Simulation summary

platinum (110) surface, bare before adsorption, with 18.4 × 10¹⁴ Cl atoms/cm² adsorbed, reaction Cl(g) → Cl(surface), 0.87 nm² surface cell by rev-vdW-DF2//r2SCAN+rVV10 (remark: r2SCAN+rVV10 missed its lab check; a rebuilt layer, which a real surface needn't reach; its electronic state is in doubt; r2SCAN+rVV10's magnetism here may be an artefact) => mean energy of reaction for building up this coverage from zero -2.51 eV